DFT results

BaS3 (barium trisulfide) (P-42_1m), (0 0 1) slab, 2 S termination above S by r2SCAN+rVV10 => height of occupied surface states above the valence-band maximum (VBM) 0.40 eV, mean in-plane tensile surface stress 0.4 N/m